Calculated properties

MACE-MPA-0 (machine-learned potential) gives HfZr7Au8In4 [Amm2] an enthalpy of formation of -0.50 eV atom⁻¹.

r2SCAN+SOC gives the (101) facet of Ca2Rh [I4/mcm, no. 140] (9.2 Å thick layer) a N(E) within ~0.2 eV of EF of 0.629 states/eV per atom.

PBEsol gives La3ZnIn2 [P-3m1] a bulk modulus K of 52 GPa.

HSE06 gives Rh_{Co} in cubic Laves phase TaCo2 (sublattice concentration 1/16) (remark: doubtful: the cell isn't fully relaxed) a substitutional energy of -1.56 eV.

PBEsol predicts that the (10-11) facet of Ta2Nb5 [R-3m, no. 166] (7.9 Å thick layer) has a vacuum work function of 3.88 eV.

PET-OMat-S (machine-learned potential) predicts that Sn substituting for Sb in RbKNaSb [F-43m] (1 in 8) has a substitutional energy of 1.45 eV.

HSEsol gives SrAgCu2Sb2 [P-3m1, no. 164] a N(E) within ~0.4 eV of EF of 0.317 states/eV per atom.

r2SCAN predicts that the (010) facet of ZrNb2C3 [Immm, no. 71] (4.5 Å thick layer) has an average nearest-neighbor distance of 2.149 angstrom, a film thickness t from the outermost nuclear positions of 2.401 angstrom and a smallest interatomic separation of 2.097 angstrom.

r2SCAN gives Al_{Ga}^× in GaAl3N3P [Amm2, no. 38] (64 atoms per supercell, pure elements as reference) an E_f of -1.18 eV.

r2SCAN predicts that the (10-10) surface of HfRhGe [P-62m] (5.7 Å film) has an average nearest-neighbor distance of 2.619 angstrom, a film thickness t from the outermost nuclear positions of 4.383 angstrom and a smallest interatomic separation of 2.494 angstrom.

rev-vdW-DF2 predicts that Cd_{In} (site 1 of 3) in IrIn6 [P4/mmm, no. 123] (sublattice concentration 1/24) (remark: doubtful: it includes the strain energy of another functional's geometry) has a substitutional energy of 0.01 eV.

HSE03 gives Sc8Se6Te3S3 [P2/m, no. 10] a computed electronic band gap of 1.12 eV.

PBEsol gives Ni substituting for Ge in LaZn2GaGe [Cmme] (1 in 6) a substitutional energy of 0.51 eV.

PBEsol predicts that WRu3Si2 [P4/mmm, no. 123] has an enthalpy of formation of -0.51 eV atom⁻¹.

LDA predicts that Se_{Te} (next to 1 Cu and 2 Pd) in PdCuTe4 [P2/m, no. 10] (sublattice concentration 1/32) has a N(E) within ~0.4 eV of EF of 0.528 states/eV per atom.

r2SCAN predicts that a (010)-cut slab of SrNiF4 (ca. 7 Å thick, in the ordered crystal's own setting, outermost F sites occupied by Br) has a CBM depth below vacuum of 5.06 eV.